{"formula": "trigonal aluminum boride AlB", "sg": "P-3m1", "xc": "r2SCAN", "total magnetic moment per atom [μ_B/atom]": 0.00}
{"formula": "trigonal Ca-Nd-Ni compound CaNdNi2", "sg": "P3m1", "xc": "r2SCAN", "remark": "4f moments left out", "total magnetic moment per atom [μ_B/atom]": 0.00}
{"formula": "Fe5AlSi4", "sg": "Immm", "xc": "r2SCAN", "total magnetic moment per atom [μ_B/atom]": 0.00}
{"formula": "β-lithium phosphate", "xc": "r2SCAN+rVV10", "total magnetic moment per atom [μ_B/atom]": 0.00}
{"formula": "Na3VO4", "sg": "P21/c", "xc": "r2SCAN", "total magnetic moment per atom [μ_B/atom]": 0.00}
{"formula": "trigonal scandium sulfide ScS2", "sg": "P-3m1", "xc": "PBE", "total magnetic moment per atom [μ_B/atom]": 0.00}
{"formula": "trigonal BaSnPoO6", "sg": "P312", "xc": "r2SCAN+rVV10", "total magnetic moment per atom [μ_B/atom]": 0.00}
{"formula": "monoclinic Zn3S2F2", "sg": "Cm", "xc": "r2SCAN", "total magnetic moment per atom [μ_B/atom]": 0.00}
{"formula": "tetragonal Rb3MoHO4", "sg": "I4/mcm", "xc": "r2SCAN", "total magnetic moment per atom [μ_B/atom]": 0.00}
{"formula": "monoclinic rubidium bismuth oxide RbBiO2", "sg": "C2/c", "xc": "r2SCAN", "total magnetic moment per atom [μ_B/atom]": 0.00}
{"formula": "orthorhombic potassium zirconium niobium telluride K2Zr11NbTe8", "sg": "Amm2", "xc": "r2SCAN", "total magnetic moment per atom [μ_B/atom]": 0.00}
{"formula": "Pt7Si3", "sg": "Im-3m", "xc": "r2SCAN", "total magnetic moment per atom [μ_B/atom]": 0.00}